We ran TASK on O_i near the interface between amorphous Al2O3 and β-Ga2O3(-201) (0.7 Å into the β-Ga2O3 from interface 1, bonded to 1 Al + 1 Ga + 1 O at charge +1, bonded to 3 Al at charge -2) (remark: one site in one model; shallow levels aren't counted; the defect moves or rebonds away from this site; its depth differs with its charge) and found that its most stable charge state q with Fermi level at the valence-band maximum of β-Ga2O3 is 1 e and its stable defect charge with Fermi energy at the conduction band bottom of β-Ga2O3 is -2 e.

We ran hybrid DFT (HSE06) on Sn on Ga's site with added H near the interface of amorphous SiO2 on β-Ga2O3(-201) (2.6 Å into the β-Ga2O3 from interface 1) (remark: one site in one model; shallow levels aren't counted; includes a wider rearrangement of the stack) and found that its most stable charge state q with Fermi level at the valence-band maximum of β-Ga2O3 is 2 e and its stable defect charge with Fermi energy at the conduction band bottom of β-Ga2O3 is 0.00 e.